Calculated properties

| compound | method | remark | result | measured |
|---|---|---|---|---|
| a-ZrO2–4H-SiC interface | r2SCAN with hybrid band edges | a learned potential made the glass; this method failed a lab check: barrier for electrons | electron barrier 0.266 eV | the interface of ZrO2 with SiC (4H): conduction band offset 1.6 eV (ZrO2's edge is the higher) |
| Nd(0001) contact to AlN(10-10) | r2SCAN+rVV10 with HSE06 band edges | this method failed a lab check: a barrier's change between two metals on one substrate; 4f levels left out | electron barrier 2.41 eV; hole barrier 3.24 eV | - |
| a-La0.6Zr0.4O1.24N0.31–4H-SiC interface | r2SCAN with hybrid band edges | a learned potential made the glass; this method failed a lab check: barrier for electrons | electron barrier 0.271 eV | - |
| Pt(110) contact to CaI2(0001) | r2SCAN+rVV10 with HSE06 band edges | this method failed a lab check: a barrier's change between two metals on one substrate | electron barrier 1.81 eV; hole barrier 2.47 eV | - |
| RhSi(110) contact to SrSnO3(001) | r2SCAN+rVV10 with HSE06 band edges | this method failed a lab check: a barrier's change between two metals on one substrate | electron barrier 0.135 eV; hole barrier 3.44 eV | - |
| LaZn5(11-21) contact to BaAgSb(10-10) | r2SCAN+rVV10 with HSE06 band edges | this method failed a lab check: a barrier's change between two metals on one substrate | electron barrier 0.659 eV; hole barrier -0.304 eV | - |
| Ru4Si3(001) contact to AlN(11-20), coincidence cell 2 | r2SCAN+rVV10 with HSE06 band edges | this method failed a lab check: a barrier's change between two metals on one substrate | electron barrier 3.01 eV; hole barrier 2.63 eV | - |
| Cmc21 MoP2(111) on F-43m ZnSe(110) | r2SCAN+rVV10 with HSE06 band edges | this method failed a lab check: a barrier's change between two metals on one substrate | electron barrier 1.03 eV; hole barrier 1.31 eV | - |
| InP(110) with a NiAs overlayer | r2SCAN with HSE06 band edges | this method failed a lab check: a barrier's change between two contacts on one III–V crystal; this method failed a lab check: a barrier's change between two nitrides or other such compounds on Si or Ge | electron barrier 0.296 eV; hole barrier 1.04 eV | - |
| Au(111) contact to PbI2(0001) [4H polytype] | r2SCAN+rVV10 with HSE06 band edges | this method failed a lab check: a barrier's change between two metals on one substrate | electron barrier 0.0708 eV; hole barrier 2.13 eV | - |
| Au(111) contact to CaO(100) | r2SCAN+rVV10 with HSE06 band edges | this method failed a lab check: a barrier's change between two metals on one substrate | electron barrier 3.86 eV; hole barrier 1.45 eV | - |
| In(101) contact to hexagonal CuAlO2(10-10) | r2SCAN+rVV10 with HSE06 band edges | this method failed a lab check: a barrier's change between two metals on one substrate | electron barrier 1.10 eV; hole barrier 2.40 eV | - |
| CoGe2(110) contact to MgCl2(0001) | r2SCAN+rVV10 with HSE06 band edges | this method failed a lab check: a barrier's change between two metals on one substrate | electron barrier 2.38 eV; hole barrier 4.62 eV | - |
| ThN(111) contact to Cu2HgSiS4(010) | r2SCAN+rVV10 with HSE06 band edges | this method failed a lab check: a barrier's change between two metals on one substrate | electron barrier 0.879 eV; hole barrier 0.762 eV | - |
| NbS2/monolayer MoSSe (Se side down) | r2SCAN+rVV10 with HSE06 band edges | this method failed a lab check: a barrier's change between two contacts, against spectra | electron barrier 1.80 eV; hole barrier 0.143 eV | - |
| NdMg2(111) contact to hexagonal GaN(0001)A, coincidence cell 2 | r2SCAN+rVV10 with HSE06 band edges | this method failed a lab check: a barrier's change between two metals on one substrate; 4f levels left out | electron barrier 1.42 eV; hole barrier 1.78 eV | - |
| YNi2(111) contact to trigonal La2O3(0001) | r2SCAN+rVV10 with HSE06 band edges | this method failed a lab check: a barrier's change between two metals on one substrate | electron barrier 1.28 eV; hole barrier 3.99 eV | - |
| Os(10-11) contact to AgCd2GaS4(010) | r2SCAN+rVV10 with HSE06 band edges | this method failed a lab check: a barrier's change between two metals on one substrate | electron barrier 0.398 eV; hole barrier 1.83 eV | - |
| NbSe2/monolayer MoSSe (S side down) | r2SCAN+rVV10 with HSE06 band edges | this method failed a lab check: a barrier's change between two contacts, against spectra | electron barrier 1.13 eV; hole barrier 0.815 eV | - |
| monolayer InSe on Al(111) | r2SCAN+rVV10 with HSE06 band edges | this method failed a lab check: a barrier's change between two contacts, against spectra | electron barrier 0.203 eV; hole barrier 2.21 eV | - |
| P42/mnm CoGa3(001) on F-43m ZnTe(100) | r2SCAN+rVV10 with HSE06 band edges | this method failed a lab check: a barrier's change between two metals on one substrate | electron barrier 1.74 eV; hole barrier 0.298 eV | - |
| Ti(0001) contact to Li2S(111) | r2SCAN+rVV10 with HSE06 band edges | this method failed a lab check: a barrier's change between two metals on one substrate | electron barrier 0.834 eV; hole barrier 3.49 eV | - |
| Cr(100) contact to MgAl2O4(100), coincidence cell 2 | r2SCAN+rVV10 with HSE06 band edges | this method failed a lab check: a barrier's change between two metals on one substrate | electron barrier 3.06 eV; hole barrier 4.21 eV | - |
| a-AlO1.09N0.27–4H-SiC interface | r2SCAN with hybrid band edges | a learned potential made the glass; this method failed a lab check: barrier for electrons | electron barrier 0.605 eV | - |